formula, symmetry, functional, result
Fr2CoO3, Cmcm, r²SCAN + spin-orbit coupling, m_orb(Co) for M ∥ b 0.040 μB
VNiRhPd, I-4m2, r²SCAN + spin-orbit coupling, Rh orbital magnetic moment (spin quantization axis along a) 0.047 μB; Pd orbital magnetic moment (spin quantization axis along a) 0.011 μB